compound  symmetry  system  functional  result
MgS  Pmmn  Bi substituting for Mg (site 2 of 2), 1 in 24  DFT-r2SCAN  net spin moment of the cell 1 μB
ScInGa2O6  No. 8  point defect v_{Ga}^{×} (4-fold site), simulation box of 30 atoms  DFT-r2SCAN  net spin moment of the cell 3 μB; largest spin moment on one atom 0.821 μB